crystal; symmetry; functional; remark; result
GaAl5N5As; Cm; DFT-PBEsol; -; density of states within about 0.4 eV of the Fermi level 0.087 states/eV per atom
PtNiAgAl3; P4mm; PET-OMat-S (machine-learned potential); -; volume 14.5 Å³/atom
Zr2Ge; I4/mcm; PET-OMat-S (machine-learned potential); without LO-TO splitting; highest zone-center phonon frequency 246 cm-1
Cu2CoI4; I-42m; DFT (LDA); doubtful: it includes the strain energy of another functional's geometry; formation energy -0.35 eV/atom